Computed values

[HSE06 hybrid DFT] AcAlN₂ (actinium aluminum nitride) in P2₁/c: calculated band gap Eg = 3.5 eV
[r2SCAN+U] KBaCu₃O₆ (potassium barium copper oxide) in Immm: E_f = -1.3 eV atom⁻¹
[r2SCAN+rVV10] Ca2Lu2O5 in R-3m: E_f = -3.5 eV atom⁻¹
[r2SCAN meta-GGA] Na₃SrNb₄O₁₂ (sodium strontium niobium oxide) in P4₂mc: compression modulus = 142 GPa
[an optimally tuned hybrid (PBE-based, with a spin-orbit correction)] Os4ZnAl6Si in P21: calculated lowest direct band gap minus fundamental band gap from the optimally tuned hybrid = 0.30 eV
[r2SCAN meta-GGA] Dy6Ni16Si7 in Fm-3m: mass per unit volume = 8.84 g/cm^3, energy relative to the most stable decomposition products = 25 meV atom⁻¹, electronic DOS g(EF) = 0.69 per eV per atom
[r2SCAN+U] sodium cobalt orthosilicate in Pc: calculated min. direct gap = 3.21 eV
[HSE06 hybrid DFT] (NH4)6Rb3Mg7Ru2F27 in R-3: calculated min. direct gap = 4.17 eV, calculated E_gap with SO coupling = 4.03 eV, mass per unit volume = 3.34 g/cm^3, energy relative to the most stable decomposition products = 58 meV atom⁻¹
[r2SCAN+rVV10] Hf4Ge6SbTe in Amm2: net magnetic moment μ = 0.0 μB/atom
[r2SCAN meta-GGA] CsSc₂ZrTe₂ (cesium scandium zirconium telluride) in P4/mmm, (001) facet: E_surf = 0.2 J/m2
[r2SCAN meta-GGA] HfNb3In10 in Amm2: mass per unit volume = 8.64 g/cm^3, energy relative to the most stable decomposition products = 1 meV atom⁻¹, E_coh = 3.71 eV atom⁻¹, electronic DOS g(EF) = 0.51 per eV per atom
[r2SCAN+rVV10] Sr₂Mg₃Se₅ (strontium magnesium selenide) in C2/m: hydrogenic donor ionization energy ED = 4.7 meV, donor Bohr radius = 56.6 angstrom, static dielectric constant for point-charge screening = 27.4
[r2SCAN meta-GGA] ReIrGa5Si in C2/m, (001) surface: E_surf = 1.1 J/m2
[r2SCAN meta-GGA] half-Heusler MgNiSb in F-43m: compression modulus = 93 GPa
[r2SCAN meta-GGA] Mg₁₅AlSi₁₅BAs₂₄P₈ in P1, (1̄22) facet: E_surf = 0.8 J/m2
[SCAN] KNaLa₂V₂O₈ in P4mm: calculated min. direct gap = 1.11 eV
[HSE06 hybrid DFT] AgCdAsS₃ in P4₃22: E_f = -0.3 eV atom⁻¹
[r2SCAN+rVV10] HgGeF₆ in R3̄: G-modulus = 15 GPa, E-modulus = 39 GPa
[r2SCAN+rVV10] SrMgSn₂O₆ (strontium magnesium tin oxide) in P4₂/nmc: E_f = -2.4 eV atom⁻¹
[r2SCAN+rVV10] Li8Zn4Al2VSbS16 in P2: mass per unit volume = 2.72 g/cm^3, energy relative to the most stable decomposition products = 39 meV atom⁻¹, E_coh = 3.75 eV atom⁻¹
[r2SCAN meta-GGA] intermetallic VRu₆Ir₂ in Cmcm, (310) facet: E_surf = 3.0 J/m2
[r2SCAN+rVV10] BaMg₄Te₅ (barium magnesium telluride) in P2₁3: mass per unit volume = 4.16 g/cm^3, energy relative to the most stable decomposition products = 59 meV atom⁻¹, E_coh = 3.39 eV atom⁻¹
[r2SCAN meta-GGA] Ag₃₅Se (silver selenide) in P6̄m2, (0001) facet: E_surf = 0.8 J/m2
[r2SCAN+rVV10] CsMgAlTe₃ (cesium magnesium aluminum telluride) in C2/c: E_f = -1.0 eV atom⁻¹
[r2SCAN+rVV10] SrIr₂As₂ (strontium iridium arsenide) in P3₂21, V_Sr (q = 0) center: change in net magnetic moment per vacancy = 0.00 μB
[HSEsol] TlMg₅Cd₃Se₉ (thallium magnesium cadmium selenide) in P1: net magnetic moment μ = 0.0 μB/atom
[r2SCAN+U+rVV10] CoSi₂O₅ in C2/m: mass per unit volume = 2.79 g/cm^3, energy relative to the most stable decomposition products = 92 meV atom⁻¹
[r2SCAN+rVV10] intermetallic PtZnGa in Pnma: mean atomic volume = 15 Å³/atom
[r2SCAN meta-GGA] AlTiO3 in R32, (11-23) surface: E_surf = 1.6 J/m2
[r2SCAN+rVV10] InGa3Sb4 in Pmn21: mean atomic volume = 30 Å³/atom
[a learned potential, on a structure that the potential relaxed and DFT didn't] Sr₂Pd₆Si (strontium palladium silicide) in Fm3̄m: volume after relaxation with a machine-learning interatomic potential instead of DFT = 18.09 Å³/atom, energy of formation ΔEf from a machine-learned interatomic potential at the geometry optimized with that potential rather than DFT = -0.686 eV atom⁻¹, MLIP energy above competing phases (MLIP-relaxed structure, no DFT relaxation) = 12 meV atom⁻¹
[r2SCAN meta-GGA] Ni₁₈SiSb₁₇ in Cm: mean atomic volume = 17 Å³/atom